Computed values

## Mo2V5, thin (100)-oriented layer, parent-cubic {332} orientation, thickness of about 9 Å, with replacement of the outermost vanadium by chromium
HSE results
calculated bandgap energy: 0.0 eV

## CoMgO3(0001) surface (space group No. 148), film 18.0 angstroms in thickness
r²SCAN results
largest local spin magnetic moment μ_spin: 0.745 μ_B

## Be17Hf2 (space group No. 166)
r²SCAN results
electronic density of states near the Fermi level (within about 0.4 eV): 0.149 states/eV per atom

## Ta4Ti3C7 (space group R3m), Ag substituting for Ti (site 3 of 3), 16.7% Ag
vdW-DF2 results
electronic density of states near the Fermi level (within about 0.4 eV): 0.307 states/eV per atom

## YZr3(10-10) surface (space group No. 194), film 11.4 angstroms in thickness
GGA-PBEsol results
surface energy γ: 1.4 J/m2

## ordered Cd0.8Mg0.2Se0.1S0.1Te0.8 (space group No. 1)
HSE results
D_calc: 5.216 g/cm3
mean nearest-neighbour (NN) spacing: 2.718 Å
a-axis length: 7.869 Å
lattice parameter b: 9.102 Å
c-axis length: 10.13 Å
avg. distance from S to its 4 NNs: 2.572 Å

## Cu8La3Zn (space group No. 156), neutral lanthanum vacancy (next to 12 Cu and 4 La), pure-element reservoirs, 36-atom supercell
r²SCAN results
defect formation energy: 0.6 eV

## Au3GeSc4(10-10) surface (space group No. 166), film 4.1 angstroms in thickness
LDA results
electronic density of states near the Fermi level (within about 0.2 eV): 0.923 states/eV per atom

## AsCuPd2 (space group No. 225), lithium at the copper position, 1 of 8 replaced
PBEsol+DMFT results
largest persistent d-electron local moment in the paramagnet: 0.018 μ_B
maximum short-time (τ = 0) d-shell moment: 0.709 μ_B

## Au6BaSr2(10-10) surface (space group No. 191), film 14.2 angstroms in thickness
N12 results
remark: doubtful: it includes the strain energy of another functional's geometry
surface energy γ: 0.7 J/m2

## AgBr3ClGa (space group No. 1)
r²SCAN results
calculated bandgap energy: 3.3 eV

## Al2Ni2Zn(0001) surface (space group No. 164), film 4.9 angstroms in thickness
GGA-PBEsol results
remark: doubtful
electronic density of states near the Fermi level (within about 0.2 eV): 0.485 states/eV per atom